Simulation summary

Zn3MgSTe3 (space group Pmm2) | evGW@r2SCAN | theoretical band gap: 2.71 eV
Cu2CdSnS2Se2 (space group Fmm2) | WC (remark: doubtful: the gap is so narrow that the bands may be crossed or inverted) | theoretical band gap: 0.03 eV
Ni4PdCo (space group Cmmm) | r2SCAN+rVV10 | theoretical band gap: 0.00 eV
AgLiSe (space group F-43m), keeping the LiAgTe lattice | SCAN0 | theoretical band gap: 1.47 eV